Computed values

Al$_4$AsP$_3$ (P$\bar{4}$3m) by PBEsol -> volume 21 Å³/atom